First-principles data

At the r2SCAN level, LiNi₂H₄ [#63] shows a computed VBM–CBM gap of 0.0 eV. According to HSE06+D3, (SOF₃)(BF₄) [#156] has an E_form of -2.1 eV/atom.